First-principles data

harmonic transition-state theory on rev-vdW-DF2 predicts that the elementary step MoOCl₄* → MoCl₄* + O* on H-covered Mo(321) with 10.8 preadsorbed H atoms per nm² (periodic surface cell of 1.11 square nanometres) (remark: this method missed its lab check on clean surfaces' barriers; the barrier may be too high, as the path starts above the reactants' lowest state; the layer rearranges into a higher form than its reference, and a lower one may exist; may be too fast, as any rise to the separated fragments isn't counted; further bonds break past the saddle) has a log10 of the reactive sticking coefficient at 300 °C, neglecting site blocking by the layer of 0.0.
harmonic transition-state theory on rev-vdW-DF2 predicts that the reaction Ru(EtCp)(dmpd)* → Ru(CH3C(CH)CHC(CH2)CH3)(EtCp)* + H* on Ru(0001) precovered with 10.1 H per nm² (1.59 nm² cell, dmpd: 2,4-dimethylpentadienyl) (remark: this method missed its lab check on clean surfaces' barriers; the search may have missed a lower arrangement of the layer; any barrier to entering the layer is left out; may be too fast, as any rise to the separated fragments isn't counted) has a log10 of the reactive sticking coefficient at 300 °C, neglecting site blocking by the layer of 0.0.